We ran r²SCAN on an excess fluorine atom in a-Al60Ti40 (in one cell, at the highest saddle of the easiest endless path, with nearby atoms Al 1.84, Ti 2.12, Al 2.20 Å away) (remark: a learned potential made the glass) and found that its imaginary wavenumber of F with the host held fixed, lowest of its three modes is 166 cm⁻¹, its middle of the three F normal-mode frequencies in a rigid host is 183 cm⁻¹ and its vibrational frequency ν_max of F (highest of 3 modes, fixed host) is 355 cm⁻¹.